We ran DFT-PBEsol on ScZrCu2Ga2 (P-6m2, No. 187) and found that its lowest ω_opt(Γ) (< 0 if imaginary) is 90.35 cm^-1, its phonon resistivity ρph perpendicular to c at T = 300 K is 74.70 μΩ·cm, its phonon-induced electrical resistivity in the c direction at 300 K is 65.95 μΩ·cm, its EPC constant λ is 0.744 and its average distance an electron travels between collisions at 300 K is 3.028 nm.
When Ca2MgSe3 (Immm, No. 71) is calculated with DFT-PBEsol, the lowest ω_opt(Γ) (< 0 if imaginary) is 92.20 cm^-1.
When BaAlGaB2O7 (R3, No. 146) (+2.4% [11-20] uniaxial strain, lateral dimensions fixed) is calculated with DFT-r2SCAN, the lowest ω_opt(Γ) (< 0 if imaginary) is 42.72 cm^-1, the ε∞ (isotropic average) is 2.470 and the directionally averaged long-wavelength refractive index is 1.572.
When YGa3N4 (R3m, No. 160) is calculated with DFT-r2SCAN, the lowest ω_opt(Γ) (< 0 if imaginary) is 42.48 cm^-1.
When MgHgZn2Te4 (P3m1, No. 156) (-3% biaxial strain parallel to (0001), zero out-of-plane strain) is calculated with DFT-PBEsol, the lowest ω_opt(Γ) (< 0 if imaginary) is 19.92 cm^-1.
When Sc3RuGa2Al3 (P-62m) is calculated with PET-OMat-S (machine-learned potential), the lowest ω_opt(Γ) (< 0 if imaginary) is 136.8 cm^-1.
We ran DFT-r2SCAN on Al2In2NAsSb2 (Fmm2, No. 42) and found that its lowest ω_opt(Γ) (< 0 if imaginary) is 61.22 cm^-1.
We ran DFT-PBEsol on AlGa3N3As (Cm, No. 8) and found that its lowest ω_opt(Γ) (< 0 if imaginary) is 74.02 cm^-1.
When half-Heusler TiIrSb is calculated with AM05, the lowest ω_opt(Γ) (< 0 if imaginary) is 195.0 cm^-1, the ε∞ (isotropic average) is 17.84, the directionally averaged long-wavelength refractive index is 4.224 and the optical anisotropy Δn (ne − no) is 0.000.
When Zr3TiV4Ge4 (I4mm) is calculated with DFT-r2SCAN, the lowest ω_opt(Γ) (< 0 if imaginary) is 122.9 cm^-1.
We ran DFT-r2SCAN on Rh3Ir (Pm-3m, No. 221) (-1.5% [001] uniaxial strain) and found that its lowest ω_opt(Γ) (< 0 if imaginary) is 154.8 cm^-1.
We ran DFT (LDA) on InSbO2 (R-3m) and found that its lowest ω_opt(Γ) (< 0 if imaginary) is 75.15 cm^-1.
When Ag2Al2SSe3 (C2, No. 5) (+3.6% [100] uniaxial strain) is calculated with DFT-r2SCAN, the lowest ω_opt(Γ) (< 0 if imaginary) is 30.22 cm^-1, the ε∞ (isotropic average) is 5.912 and the directionally averaged long-wavelength refractive index is 2.432.
We ran PET-MAD-S 1.6 (machine-learned potential) on Au3In (Pmmn) (-2% uniaxial strain along [001]) and found that its lowest ω_opt(Γ) (< 0 if imaginary) is 39.82 cm^-1.
When Ta3CrRu4 (Im-3m) is calculated with PET-OMat-S (machine-learned potential), the lowest ω_opt(Γ) (< 0 if imaginary) is 45.09 cm^-1.
We ran DFT-HSE06 on Ir4Sb4Se3S (R3, No. 146) and found that its lowest ω_opt(Γ) (< 0 if imaginary) is 106.0 cm^-1.
When AuIn2 (Fm-3m, No. 225) (+0.5% isotropic strain within the (110) plane) is calculated with DFT-r2SCAN, the lowest ω_opt(Γ) (< 0 if imaginary) is 112.1 cm^-1.
We ran DFT-HSE06 on In3GaP3As (Pm) (at 6 GPa) and found that its lowest ω_opt(Γ) (< 0 if imaginary) is 52.81 cm^-1.
We ran HSE06+D3(BJ) on VNICl3 (P-1) and found that its lowest ω_opt(Γ) (< 0 if imaginary) is 48.80 cm^-1.
When ordered Ga0.25Al0.75N (Amm2, No. 38) (-0.5% isotropic strain within the (001) plane) is calculated with DFT-PBEsol, the lowest ω_opt(Γ) (< 0 if imaginary) is 166.6 cm^-1, the mean κ_lat (T = 300 K) is 126.5 W m-1 K-1 and the isotropic average of the lattice thermal conductivity tensor at 300 K in the absence of isotopic disorder is 132.2 W m-1 K-1.
When Ruddlesden-Popper dibarium stannate (under +1.5% shear between [001] and [100]) is calculated with DFT-HSE06, the lowest ω_opt(Γ) (< 0 if imaginary) is 87.29 cm^-1.
When Li2InYSe4 (P2/m, No. 10) is calculated with PET-MAD-S 1.6 (machine-learned potential), the lowest ω_opt(Γ) (< 0 if imaginary) is 55.79 cm^-1.
We ran DFT-r2SCAN on La6BiO12 (R-3, No. 148) and found that its lowest ω_opt(Γ) (< 0 if imaginary) is 91.58 cm^-1.
When ZnLaRu2Ge2 (P4mm, No. 99) is calculated with PET-OMat-S (machine-learned potential), the lowest ω_opt(Γ) (< 0 if imaginary) is 84.12 cm^-1.